{"compound": "amorphous In-Ga-Zn-O (In:Ga:Zn = 3:2:1)", "system": "O atom (bonded to 4 In; 2.39 Å from the defect) at an O vacancy (charge +2; the missing O was bonded to 3 In; nearest metals In at 2.0 Å, In at 2.3 Å, In at 2.4 Å, Ga at 3.1 Å and Ga at 3.4 Å)", "method": "HSE06 on r2SCAN geometries", "remark": "such values missed their lab check; a learned potential made the glass", "electric quadrupole coupling constant C_Q of the O-17 nucleus [MHz]": 4.15}
{"compound": "clean (10-10)-oriented GaN surface", "system": "O atom (bonded to N, and to Ga of the surface) of intact adsorbed N2O, at a coverage of 1.01/nm²", "method": "HSE06 ΔSCF on r2SCAN+rVV10 geometries", "remark": "its lab check passed, but had no case like this", "BE(O 1s) relative to E_vac of the surface prior to adsorption (single-line experimental calibration) [eV]": 536.36}
{"compound": "amorphous SiO2 of ordinary density, built by bond switching", "system": "one Cl2 molecule, at one cell's bottleneck, in a ring of 8 Si and 8 O atoms, centred 2.41 Å from the nearest atom of the undisturbed glass, closest contact Cl to O 2.65 Å", "method": "rev-vdW-DF2 on r2SCAN+rVV10 geometries", "remark": "not checked against measurements; the glass is a bond-switching model", "activation energy for permeation, from the gas phase to the top of the easiest path through the glass [eV]": 1.69, "energy barrier for diffusion along the easiest path through the glass (highest point minus lowest-energy site) [eV]": 1.86}
{"compound": "vacuum-separated HfO2 (-111) slab containing 6 cation layers and constructed from the monoclinic structure (space group P21/c)", "system": "H2O-covered faces (2 per face), doped with 2 Y on Hf sites and 1 O vacancy per 44 Å² cell, dopants in the topmost cation layer", "method": "LDA on r2SCAN+rVV10 geometries", "remark": "the same calculation in r2SCAN+rVV10 missed its lab check; includes a lasting rearrangement of the host", "segregation energy relative to the middle of the film (negative = favorable) [eV per Y]": -0.868}
{"compound": "cubic nickel monoaluminide", "space_group": "Pm-3m", "system": "randomly placed Sb atoms on Al sites, 11.8 defects per 100 lattice sites, i.e. 24% of the Al sublattice", "method": "PBEsol", "remark": "a cell changed shape, which a film might not allow", "typical Sb–Sb NN distance [Å]": 3.16, "typical interatomic distance from antimony to the closest aluminum atom [Å]": 2.90, "typical interatomic distance from antimony to the closest nickel atom [Å]": 2.55, "typical Al–Al NN distance [Å]": 2.81, "typical interatomic distance from aluminum to the closest nickel atom [Å]": 2.44, "typical Ni–Ni NN distance [Å]": 2.77}
{"compound": "orthorhombic molybdenum hemicarbide", "space_group": "Pbcn", "system": "vacancy-assisted Sb migration, Mo-site substitution plus Mo vacancy, a < c < b cell convention, element-rich limits at the elemental phases or spontaneous vacancy onset, ignoring other compounds", "method": "PBEsol on r2SCAN geometries", "remark": "the same calculation in r2SCAN missed its lab check; diffusion in real samples may be far faster", "diffusion activation energy at the equilibrium vacancy concentration under Mo-rich conditions [eV]": 5.06, "diffusion activation energy at the equilibrium vacancy concentration under C-rich conditions [eV]": 4.75}
{"compound": "pristine Cu(111) surface", "system": "reaction Ni(CO)4 → Ni(CO)3* + CO* (dissociative adsorption), lateral cell area of 0.88 nm²", "method": "RPBE//r2SCAN+rVV10", "remark": "r2SCAN+rVV10 missed its lab check on barriers", "activation energy from the adsorbed state [eV]": 0.10, "apparent activation energy (TS relative to the separated reactants) [eV]": 0.92, "reverse activation energy [eV]": 0.26, "overall barrier height, largest energy difference between any state and a later, higher one [eV]": 0.92}
{"compound": "one Mg_N substitutional defect at 4.8 Å depth under the ε-TaN(10-11) surface with N termination", "method": "BEEF-vdW on rescaled rev-vdW-DF2 geometries", "remark": "the same calculation in rev-vdW-DF2 missed its lab check on pure metals; metastable, as a structure with a displaced host atom lies over 1 eV lower", "substitutional formation energy of Mg on the N site relative to bulk Mg and NH3(g) − 3/2 H2 [eV]": 9.70}